Computed values

Calculations on orthorhombic LaAcN2 [Pmn21, orthorhombic] with r²SCAN+rVV10 yield an E_form of -1.47 eV per atom.

With r2SCAN, we obtain for orthorhombic V4Mn3Cu [Pmma, orthorhombic] an E_form of -0.15 eV per atom.

Calculations on MgCdSi2P4 [I-4] with r2SCAN yield a shear modulus μ of 40 GPa and an elastic modulus (E) of 104 GPa.

With r2SCAN, we obtain for tetragonal Gd2Mg3Si3O12 [I41/acd, tetragonal] (remark: the magnetic order is undecided) a largest atom-resolved magnetic moment of 6.87 Bohr magnetons, a Js of 0.00 T and a min(E_non-FM) − EFM of 0.0 meV per magnetic atom.

Calculations on trigonal Sc2In4O9 [P-3c1, trigonal] with HSE06 yield a calculated E_gap of 4.01 eV.

With r2SCAN, we obtain for a neutral Ti vacancy in Gd2TiO5 [Pnma] a net moment change per monovacancy (ΔM_vac) of 2 Bohr magnetons.

Calculations on orthorhombic Y6Co2Zn [Immm, orthorhombic] with r2SCAN yield an average vacancy-set energy of 1.42 eV.

Calculations on cubic GeSi64 [P-43m, cubic] with r2SCAN yield a bulk modulus B of 95 GPa.

With HSE06, we obtain for SnSi2N4 [R-3] a calculated E_gap of 4.00 eV.

Calculations on the (0001) surface of Tl2GeO3 [P63/mmc] with r2SCAN yield an IP of 5.10 eV.

Calculations on triclinic Li2H4TeO6 [P1, triclinic] with HSE06 yield a calculated E_gap of 5.15 eV.

Calculations on tetragonal InPS4 [I-4, tetragonal] with G₀W₀@r²SCAN, before the exciton yield a calculated G₀W₀ quasiparticle gap (excitonic effects neglected) of 3.90 eV.